compound; symmetry; system; theory; remark; density of states N(E) averaged over approximately EF ± 0.2 eV [states/eV per atom]
As1 P1 Ta2; Imm2; (010) surface, slab thickness = 8.5 Å; PBE; -; 0.658
Ag2 Cu1; -; (0001)-cut slab, approximately 13 Å thick, {111} in cubic notation; WC; -; 0.284
Ge1 Si1 Ti2; P-6m2; (010) surface, slab thickness = 5.2 Å; r2SCAN; -; 0.728
LaCeO2Te; I4mm; -; PBE; doubtful; 1.823